DFT results

One Ar atom in amorphous SiOCN with 11% H (modelled as Si40O40N18C10H14) (at one cell's bottleneck, in a ring of 8 Si, 1 C, 2 N and 5 O atoms, centred 2.12 Å from the nearest atom of the undisturbed glass, closest contact Ar to H 2.34 Å) was studied in transition-state theory on r²SCAN+rVV10 (remark: not checked against measurements; the glass is a bond-switching model; may hold only below about 10^5 Pa; uncertain by an order of magnitude or more; a real film may be far more permeable), where its log₁₀[P/(mol m⁻¹ s⁻¹ Pa⁻¹)] (that cell, dilute gas, 25 °C) equals -22.4.
the surface reaction CH3CO_ads → CH3_ads + CO_ads over Rh(211) was studied in optB88-vdW//rev-vdW-DF2 (remark: the same calculation in rev-vdW-DF2 missed its lab check), where its activation barrier relative to the adsorbed reactant equals 0.82 eV.
the dissociation of adsorbed Ti(NH3)Br2 into adsorbed Ti(NH2)Br2 and H on the N/Ti-terminated TiN(100) surface was studied in harmonic transition-state theory on rev-vdW-DF2 (remark: this method missed its lab check on barriers), where its log10 of the forward rate constant in s⁻¹ at 200 °C equals 7.3, its log10 of the forward rate constant in s⁻¹ at 300 °C equals 8.1, its log10 of the forward rate constant in s⁻¹ at 400 °C equals 8.7 and its log10 of the reverse rate constant in s⁻¹ at 300 °C, per site at unit coverages equals 3.7.
Within ωB97M-V/SMD//B3LYP-D4 with no outer waters, the aqueous conversion of [Al(C6H6NO6)(H2O)2] (octahedral, singlet, ligand bound by 1 amine N and 3 carboxyl O) to [Al(C6H6NO6)(H2O)] (trigonal bipyramidal, singlet, ligand bound by 1 amine N and 3 carboxyl O) (balanced by liquid water; ligand, in any protonation state: nitrilotriacetate) (remark: not checked against measurements) is found to have a Gibbs energy change under standard-state conditions at 25 °C of 17.8 kJ mol⁻¹.
Within r²SCAN on HSE06 geometries, a pair made of oxygen-site fluorine and the hydrogen interstitial in sapphire (aluminium oxide) (charge +1, spin 1/2, about C1 symmetry, nucleus: O with 4 Al at 1.87 to 1.97 Å and 1 H at 2.06 Å, 2.06 Å from the atom with the most spin) (remark: this charge is never the stable one) is found to have a ¹⁷O CQ of 2.13 MHz and an integrated spin magnetization in the atom's Voronoi volume of 0.048 electrons.
The phosphorus interstitial in diamond-cubic germanium (charge +1) was studied in r2SCAN meta-GGA, where its minimum principal value of the onsite force-constant tensor Φii of the phosphorus atom equals 6.1 eV/Å², its on-site IFC of P (intermediate axis) equals 12.0 eV/Å² and its on-site spring constant k_max of phosphorus in the direction of greatest stiffness equals 15.2 eV/Å².
Within binary-encounter-Bethe (BEB) theory on Hartree-Fock orbitals with an ωB97M-V threshold, gaseous Si(SiMe3)F3 (name: trifluoro(trimethylsilyl)silane) (remark: not checked against measurements) is found to have an electron-impact total ionization cross section (TICS) at 100 eV of 15.8 Å², an electron-impact total ionization cross section (TICS) at 200 eV of 13.1 Å², an electron-impact total ionization cross section (TICS) at 500 eV of 7.96 Å² and an electron-impact total ionization cross section (TICS) at 1000 eV of 4.91 Å².
Within r2SCAN meta-GGA, an H atom (neighbours In at 1.78 Å (which has 4 O), In at 2.25 Å (5 O); nearest O at 2.52 and 2.58 Å) at an O vacancy holding one H (charge +1; as H on metal; the missing O was bonded to 4 In; nearest metals In at 1.8 Å, In at 2.6 Å, In at 2.6 Å, In at 3.6 Å and In at 3.6 Å) in a-In2O3 (remark: such values missed their lab check, which had only other elements; a learned potential made the glass; includes a lasting rearrangement of the glass) is found to have a quadrupolar coupling C_Q(²H) of 0.046 MHz and an EFG tensor asymmetry of 0.37.